First-principles data

Crystal  Space group  Theory  Remark  Formation energy referenced to the Pmn21 phases of GaSI and AlSI [meV atom⁻¹]
GaAl₃S₄I₄  Cm  DFT (LDA)  doubtful: it includes the strain energy of another functional's geometry  1.054
Ga₃AlS₄I₄  Cm  DFT (LDA)  doubtful: it includes the strain energy of another functional's geometry  1.223